According to r²SCAN, hexagonal SrCdSi (P63/mmc, #194) has a ratio of absorption cross-section to particle volume for a small sphere suspended in water at wavelengths of 400 to 700 nm of 18 μm²/μm³ and a ratio of absorption cross-section to particle volume for a small sphere suspended in water at wavelengths of 700 to 1350 nm of 2.2 μm²/μm³.
At the r²SCAN level, rhombohedral ScCu8In3 (R3m, #160) shows a ratio of absorption cross-section to particle volume for a small sphere suspended in water at wavelengths of 400 to 700 nm of 14 μm²/μm³ and a ratio of absorption cross-section to particle volume for a small sphere suspended in water at wavelengths of 700 to 1350 nm of 2.8 μm²/μm³.
According to r²SCAN, Bi6VO12 (R-3) has a ratio of absorption cross-section to particle volume for a small sphere suspended in water at wavelengths of 400 to 700 nm of 11 μm²/μm³ and a ratio of absorption cross-section to particle volume for a small sphere suspended in water at wavelengths of 700 to 1350 nm of 3.1 μm²/μm³.
According to r²SCAN, orthorhombic HfGeSi (Cmcm, #63) has a ratio of absorption cross-section to particle volume for a small sphere suspended in water at wavelengths of 400 to 700 nm of 9.6 μm²/μm³ and a ratio of absorption cross-section to particle volume for a small sphere suspended in water at wavelengths of 700 to 1350 nm of 4.1 μm²/μm³.
At the r²SCAN level, orthorhombic Sr3YB24 (Pmmm, #47) shows a ratio of absorption cross-section to particle volume for a small sphere suspended in water at wavelengths of 400 to 700 nm of 3.6 μm²/μm³ and a ratio of absorption cross-section to particle volume for a small sphere suspended in water at wavelengths of 700 to 1350 nm of 12 μm²/μm³.
According to r²SCAN, orthorhombic Sc3PdGa2AlGe2 (Amm2, #38) has a ratio of absorption cross-section to particle volume for a small sphere suspended in water at wavelengths of 400 to 700 nm of 11 μm²/μm³ and a ratio of absorption cross-section to particle volume for a small sphere suspended in water at wavelengths of 700 to 1350 nm of 4.4 μm²/μm³.
At the r²SCAN level, tetragonal Sr2AgIn3Ga4 (P-4m2, #115) shows a ratio of absorption cross-section to particle volume for a small sphere suspended in water at wavelengths of 400 to 700 nm of 13 μm²/μm³ and a ratio of absorption cross-section to particle volume for a small sphere suspended in water at wavelengths of 700 to 1350 nm of 5.6 μm²/μm³.
According to r²SCAN, tetragonal YAg8Al4 (I4/mmm, #139) has a ratio of absorption cross-section to particle volume for a small sphere suspended in water at wavelengths of 400 to 700 nm of 19 μm²/μm³ and a ratio of absorption cross-section to particle volume for a small sphere suspended in water at wavelengths of 700 to 1350 nm of 4.1 μm²/μm³.
At the r2SCAN+rVV10 level, Y3InO (Ama2) shows a ratio of absorption cross-section to particle volume for a small sphere suspended in water at wavelengths of 400 to 700 nm of 25 μm²/μm³ and a ratio of absorption cross-section to particle volume for a small sphere suspended in water at wavelengths of 700 to 1350 nm of 6.5 μm²/μm³.
At the r²SCAN level, hexagonal Cu3Au3Ga (P63/m, #176) shows a ratio of absorption cross-section to particle volume for a small sphere suspended in water at wavelengths of 400 to 700 nm of 24 μm²/μm³ and a ratio of absorption cross-section to particle volume for a small sphere suspended in water at wavelengths of 700 to 1350 nm of 1.9 μm²/μm³.
At the r²SCAN level, orthorhombic VMoB3 (Cmcm, #63) shows a ratio of absorption cross-section to particle volume for a small sphere suspended in water at wavelengths of 400 to 700 nm of 14 μm²/μm³ and a ratio of absorption cross-section to particle volume for a small sphere suspended in water at wavelengths of 700 to 1350 nm of 3.8 μm²/μm³.
According to r²SCAN, orthorhombic Au4In3Ge (Pmm2, #25) has a ratio of absorption cross-section to particle volume for a small sphere suspended in water at wavelengths of 400 to 700 nm of 9.3 μm²/μm³ and a ratio of absorption cross-section to particle volume for a small sphere suspended in water at wavelengths of 700 to 1350 nm of 2.2 μm²/μm³.
According to r²SCAN, tetragonal ScHf3Pt12 (P4/mmm, #123) has a ratio of absorption cross-section to particle volume for a small sphere suspended in water at wavelengths of 400 to 700 nm of 6.8 μm²/μm³ and a ratio of absorption cross-section to particle volume for a small sphere suspended in water at wavelengths of 700 to 1350 nm of 1.9 μm²/μm³.
According to r²SCAN, monoclinic YScAu6 (C2/m, #12) has a ratio of absorption cross-section to particle volume for a small sphere suspended in water at wavelengths of 400 to 700 nm of 25 μm²/μm³ and a ratio of absorption cross-section to particle volume for a small sphere suspended in water at wavelengths of 700 to 1350 nm of 5.1 μm²/μm³.
At the r²SCAN level, tetragonal Fe5Zn4 (I4/mmm, #139) shows a ratio of absorption cross-section to particle volume for a small sphere suspended in water at wavelengths of 400 to 700 nm of 20 μm²/μm³ and a ratio of absorption cross-section to particle volume for a small sphere suspended in water at wavelengths of 700 to 1350 nm of 4.7 μm²/μm³.
According to r²SCAN, orthorhombic Yb3Sn5 (Cmcm, #63) has a ratio of absorption cross-section to particle volume for a small sphere suspended in water at wavelengths of 400 to 700 nm of 13 μm²/μm³ and a ratio of absorption cross-section to particle volume for a small sphere suspended in water at wavelengths of 700 to 1350 nm of 4.1 μm²/μm³.
According to r²SCAN, Mg3Rh3Si8 (F-43m) has a ratio of absorption cross-section to particle volume for a small sphere suspended in water at wavelengths of 400 to 700 nm of 12 μm²/μm³ and a ratio of absorption cross-section to particle volume for a small sphere suspended in water at wavelengths of 700 to 1350 nm of 3.7 μm²/μm³.
According to r²SCAN, rhombohedral Zr6CBi (R-3, #148) has a ratio of absorption cross-section to particle volume for a small sphere suspended in water at wavelengths of 400 to 700 nm of 13 μm²/μm³ and a ratio of absorption cross-section to particle volume for a small sphere suspended in water at wavelengths of 700 to 1350 nm of 4.6 μm²/μm³.
At the r²SCAN level, IrCu3Zn4 (Pmma) shows a ratio of absorption cross-section to particle volume for a small sphere suspended in water at wavelengths of 400 to 700 nm of 22 μm²/μm³ and a ratio of absorption cross-section to particle volume for a small sphere suspended in water at wavelengths of 700 to 1350 nm of 3.5 μm²/μm³.
According to r²SCAN, Ca4MgGa (C2/c) has a ratio of absorption cross-section to particle volume for a small sphere suspended in water at wavelengths of 400 to 700 nm of 53 μm²/μm³ and a ratio of absorption cross-section to particle volume for a small sphere suspended in water at wavelengths of 700 to 1350 nm of 5.6 μm²/μm³.
According to r²SCAN, monoclinic PdPtBi (C2/m, #12) has a ratio of absorption cross-section to particle volume for a small sphere suspended in water at wavelengths of 400 to 700 nm of 17 μm²/μm³ and a ratio of absorption cross-section to particle volume for a small sphere suspended in water at wavelengths of 700 to 1350 nm of 4.2 μm²/μm³.
At the r²SCAN level, hexagonal Hf4ZnAlC2 (P-6m2, #187) shows a ratio of absorption cross-section to particle volume for a small sphere suspended in water at wavelengths of 400 to 700 nm of 18 μm²/μm³ and a ratio of absorption cross-section to particle volume for a small sphere suspended in water at wavelengths of 700 to 1350 nm of 6.3 μm²/μm³.
At the r²SCAN level, IrPtAl2 (P4/mmm) shows a ratio of absorption cross-section to particle volume for a small sphere suspended in water at wavelengths of 400 to 700 nm of 22 μm²/μm³ and a ratio of absorption cross-section to particle volume for a small sphere suspended in water at wavelengths of 700 to 1350 nm of 5.9 μm²/μm³.
According to r²SCAN, Zn3Sn (P-1) has a ratio of absorption cross-section to particle volume for a small sphere suspended in water at wavelengths of 400 to 700 nm of 5.6 μm²/μm³ and a ratio of absorption cross-section to particle volume for a small sphere suspended in water at wavelengths of 700 to 1350 nm of 2.0 μm²/μm³.
According to r²SCAN, VCuZn (Cmme) has a ratio of absorption cross-section to particle volume for a small sphere suspended in water at wavelengths of 400 to 700 nm of 13 μm²/μm³ and a ratio of absorption cross-section to particle volume for a small sphere suspended in water at wavelengths of 700 to 1350 nm of 4.3 μm²/μm³.
At the r²SCAN level, SrZn3In9 (C2/m) shows a ratio of absorption cross-section to particle volume for a small sphere suspended in water at wavelengths of 400 to 700 nm of 5.5 μm²/μm³ and a ratio of absorption cross-section to particle volume for a small sphere suspended in water at wavelengths of 700 to 1350 nm of 1.6 μm²/μm³.
At the r²SCAN level, tetragonal LaNiGeSi2 (I4mm, #107) shows a ratio of absorption cross-section to particle volume for a small sphere suspended in water at wavelengths of 400 to 700 nm of 12 μm²/μm³ and a ratio of absorption cross-section to particle volume for a small sphere suspended in water at wavelengths of 700 to 1350 nm of 4.2 μm²/μm³.
At the r²SCAN level, hexagonal Fr2GdF6 (P-62m, #189) shows a ratio of absorption cross-section to particle volume for a small sphere suspended in water at wavelengths of 400 to 700 nm of 0.44 μm²/μm³ and a ratio of absorption cross-section to particle volume for a small sphere suspended in water at wavelengths of 700 to 1350 nm of 5.3 μm²/μm³.
According to r²SCAN, tetragonal Sr2Rh3IrSn4 (P-4m2, #115) has a ratio of absorption cross-section to particle volume for a small sphere suspended in water at wavelengths of 400 to 700 nm of 28 μm²/μm³ and a ratio of absorption cross-section to particle volume for a small sphere suspended in water at wavelengths of 700 to 1350 nm of 5.4 μm²/μm³.
According to r²SCAN, cubic Rb3Hg4F12 (Im-3, #204) has a ratio of absorption cross-section to particle volume for a small sphere suspended in water at wavelengths of 400 to 700 nm of 0.83 μm²/μm³ and a ratio of absorption cross-section to particle volume for a small sphere suspended in water at wavelengths of 700 to 1350 nm of 5.3 μm²/μm³.
At the r²SCAN level, tetragonal Li4Pd2TlGe (P-4m2, #115) shows a ratio of absorption cross-section to particle volume for a small sphere suspended in water at wavelengths of 400 to 700 nm of 46 μm²/μm³ and a ratio of absorption cross-section to particle volume for a small sphere suspended in water at wavelengths of 700 to 1350 nm of 2.0 μm²/μm³.
According to r²SCAN, orthorhombic Sr2Ag5Al3 (Ibam, #72) has a ratio of absorption cross-section to particle volume for a small sphere suspended in water at wavelengths of 400 to 700 nm of 24 μm²/μm³ and a ratio of absorption cross-section to particle volume for a small sphere suspended in water at wavelengths of 700 to 1350 nm of 4.0 μm²/μm³.